DFT results

Task: estimate the HSE result for a N atom occupying an O lattice site in θ-Al2O3 (C2/m) (charge +2, spin 1/2, on the O site with 3 Al at a mean 1.83 Å, about C1 symmetry, nucleus: O with 3 Al at 1.73 to 1.87 Å, 2.7 Å from the atom with the most spin).
Answer: ¹⁷O hyperfine coupling (A_xx + A_yy + A_zz)/3 -7.09 MHz, anisotropic ¹⁷O hyperfine coupling constant b (A∥ = a + 2b) -4.22 MHz, ¹⁷O quadrupole coupling constant 3.74 MHz, electric field gradient asymmetry parameter 0.21, Voronoi atomic spin population ρ 0.022 electrons and local s-channel spin population (PAW-sphere projection) 0.001 electrons

Q: What does r²SCAN on HSE06 geometries give for a Li interstitial defect in alpha-quartz O2Si (charge 0, spin 1/2, about C1 symmetry, nucleus: O with 2 Si at 1.61 to 1.63 Å, 3.29 Å from the atom with the most spin) (remark: this charge is never the stable one; its structure isn't quite that of the measured centre; in a test radical the isotropic part was over 25% off the all-electron value)?
A: The ¹⁷O hyperfine coupling (A_xx + A_yy + A_zz)/3 is -15.8 MHz and the anisotropic ¹⁷O hyperfine coupling constant b (A∥ = a + 2b) is -2.25 MHz.